Relaxed structures from a DFT study of N on B's site in BN (P63/mmc); at the measured lattice

They can include metastable forms, forms that only their symmetry keeps from distorting, and reference structures, such as a clean host or a free molecule. Many lattices were held, and may come from another functional. Learned potentials proposed many of the starting structures, and made any amorphous part.

A supercell with the defect (83 B and 85 N atoms, charge +2), relaxed in r2SCAN:
168
Lattice="-8.764 6.5056 -6.661 -8.764 6.5056 6.661 8.764 6.5056 -6.661" pbc="T T T"
N 0.01 11.594 -11.657
B -1.248 12.328 -11.657
N -1.238 13.77 -11.657
B -6.266 9.384 -8.326
B -3.761 9.384 -8.326
B -1.257 9.384 -8.327
B 1.246 9.385 -8.332
B 3.751 9.386 -8.335
N -5.013 10.108 -8.319
N -2.508 10.108 -8.322
N -0.004 10.107 -8.332
N 2.499 10.107 -8.346
B -5.013 11.551 -8.32
B -2.506 11.551 -8.321
B -0.004 11.553 -8.325
N -6.265 12.276 -8.306
N -3.761 12.276 -8.306
N -1.256 12.276 -8.318
B -6.267 13.72 -8.316
B -3.759 13.72 -8.316
B -1.254 13.721 -8.32
N -5.013 14.444 -8.29
N -2.509 14.444 -8.304
B -5.013 15.892 -8.316
N -6.265 16.613 -8.306
N -6.24 5.05 -4.996
N -3.759 5.051 -4.996
N -1.244 5.089 -4.996
N 1.259 5.097 -4.996
N 3.765 5.098 -4.996
N 6.27 5.096 -4.996
B -7.506 5.801 -4.996
B -4.999 5.797 -4.996
B -2.493 5.801 -4.996
B 0.014 5.823 -4.996
B 2.514 5.823 -4.996
B 5.015 5.823 -4.996
N -7.497 7.242 -4.997
N -4.999 7.235 -4.996
N -2.501 7.242 -4.996
N 0.004 7.265 -4.996
N 2.511 7.269 -4.996
N 5.019 7.269 -4.996
B -8.75 7.98 -4.997
B -6.252 7.962 -4.997
B -3.747 7.962 -4.996
B -1.249 7.98 -4.996
B 1.259 7.991 -4.996
B 3.765 7.993 -4.996
B 6.271 7.991 -4.996
N -8.742 9.432 -4.997
N -6.249 9.415 -4.997
N -3.75 9.415 -4.996
N -1.257 9.433 -4.996
N 1.253 9.438 -4.996
N 3.765 9.439 -4.996
B -7.494 10.146 -4.997
B -5 10.112 -4.996
B -2.505 10.146 -4.996
B -9.999 10.155 -4.997
B 0.001 10.154 -4.996
B 2.51 10.16 -4.996
N -9.989 11.606 -4.997
N -7.477 11.618 -4.997
N -4.999 11.581 -4.996
N -2.522 11.618 -4.997
N -0.01 11.606 -4.997
B -8.747 12.321 -4.997
B -6.224 12.287 -4.997
B -3.775 12.286 -4.997
B -1.252 12.321 -4.997
N -8.718 13.771 -4.997
N -6.167 13.808 -4.997
N -3.832 13.808 -4.997
N -1.281 13.771 -4.997
B -10.002 14.495 -4.997
B -7.513 14.521 -4.997
N -4.999 14.482 -4.996
B -2.486 14.521 -4.996
N -4.999 15.831 -4.996
N -10.005 15.935 -4.997
N -7.508 15.933 -4.996
B -6.288 16.64 -4.996
B -8.78 16.67 -4.997
B -2.507 2.88 -1.673
B -0.005 2.878 -1.667
N -3.761 3.602 -1.686
N -1.258 3.602 -1.672
N 1.246 3.602 -1.662
B -6.265 5.05 -1.669
B -3.761 5.05 -1.67
B -1.258 5.048 -1.665
B 1.245 5.046 -1.661
N -7.517 5.77 -1.668
N -5.013 5.771 -1.674
N -2.51 5.771 -1.669
N -0.005 5.771 -1.658
B -7.516 7.216 -1.664
B -5.013 7.218 -1.666
B -2.51 7.217 -1.665
B -0.007 7.215 -1.66
N -8.769 7.939 -1.66
N -6.265 7.94 -1.668
N -3.761 7.94 -1.668
N -1.257 7.939 -1.661
B -11.271 9.386 -1.658
B -8.769 9.384 -1.664
B -6.266 9.384 -1.666
B -3.761 9.384 -1.666
B -1.257 9.384 -1.664
B 1.246 9.385 -1.659
N -10.022 10.108 -1.659
N -7.518 10.108 -1.669
N -5.013 10.108 -1.672
N -2.508 10.108 -1.669
N -0.004 10.107 -1.66
B -15.029 11.556 -1.662
B -12.525 11.555 -1.661
B -10.022 11.554 -1.666
B -7.519 11.552 -1.67
B -5.013 11.551 -1.671
B -2.506 11.551 -1.671
B -0.004 11.553 -1.667
N -13.777 12.276 -1.657
N -11.274 12.276 -1.662
N -8.769 12.276 -1.673
N -6.265 12.276 -1.684
N -3.761 12.276 -1.685
N -1.256 12.276 -1.674
B -13.777 13.723 -1.666
B -11.274 13.722 -1.667
B -8.771 13.721 -1.671
B -6.267 13.72 -1.674
B -3.759 13.72 -1.674
B -1.254 13.721 -1.672
N -15.029 14.445 -1.664
N -12.525 14.445 -1.663
N -10.021 14.445 -1.67
N -7.517 14.444 -1.685
N -5.013 14.444 -1.7
N -2.509 14.444 -1.687
N 1.247 7.939 -1.645
N -12.525 10.107 -1.644
N -2.488 2.932 1.664
B -3.744 3.655 1.665
N -6.257 5.101 1.665
N -3.741 5.101 1.664
B -7.51 5.82 1.664
B -4.999 5.822 1.664
B -2.489 5.82 1.664
N -7.517 7.265 1.664
N -4.999 7.266 1.664
N -2.481 7.266 1.664
B -8.76 7.989 1.664
B -6.254 7.988 1.664
B -3.745 7.989 1.664
N -11.254 9.428 1.665
N -8.757 9.43 1.665
N -6.252 9.433 1.665
N -3.746 9.433 1.664
B -12.475 10.135 1.665
B -9.982 10.165 1.665
B -7.496 10.159 1.665
B -5 10.158 1.665
B -2.503 10.158 1.665
N -7.517 5.771 4.998
B -7.516 7.217 4.993
N -8.769 7.939 4.99
